Computed values

Crystal  Space group  System  Functional  Result
MoW2Ge3Si3  Fmm2, No. 42  -  r2SCAN  near-Fermi-level density of states (DOS, window half-width ≈ 0.4 eV) 0.158 states/eV per atom
Sn2CuAuPd  -  film with its surfaces parallel to the (11-20) planes, ~9 Å thick, indexed on the ordered crystal's axes, outermost Sn replaced by Sb  BEEF-vdW  near-Fermi-level density of states (DOS, window half-width ≈ 0.2 eV) 0.377 states/eV per atom